We ran PBE on ordered W0.5Mo0.5Al5 in P312 (uniaxial strain ε = -1% along [1-100]) and found that its density of states within about 0.4 eV of the Fermi energy is 0.193 states/eV per atom, its energy difference ΔE with respect to the unstrained lattice is 1.065 meV per atom and its σ_uniaxial (tensile > 0) is -2.178 GPa.

When RuCu2 in I4/mmm is calculated with PBE, the density of states within about 0.2 eV of the Fermi energy is 0.827 states/eV per atom and the mean Fermi velocity ⟨v_F⟩ is 4.241 10⁵ m/s.

When a sheet of MoReTe4 is calculated with PBEsol, the E_vac − E_F is 4.44 eV.

When Eu3AlP3 in Cmce is calculated with PBE+U, the heat of formation is -1.07 eV per atom.

We ran PET-MAD-S 1.6 (machine-learned potential) on half-Heusler YPdBi in F-43m (+3% strain along [110], no Poisson relaxation) and found that its energy difference ΔE with respect to the unstrained lattice is 9.223 meV per atom and its σ_uniaxial (tensile > 0) is 3.824 GPa.

We ran PBE on SnZnO2 in R-3m and found that its volumetric mass density is 6.767 g/cc, its average nearest-neighbor distance is 2.298 Å, its unit cell dimension a is 3.293 Å, its unit-cell parameter c is 16.94 Å and its mean bond length between the Sn site and its 6 nearest neighbours is 2.536 Å.

We ran r²SCAN on Sr2Ni2GeO7 in P2_1 and found that its largest local magnetic moment (spin contribution) is 1.890 μB.

When VSnS4 in P-3m1 is calculated with r²SCAN (remark: doubtful), the density of states within about 0.2 eV of the Fermi energy is 0.299 states/eV per atom and the spin polarisation of the electronic states near the Fermi level is 92.20 %.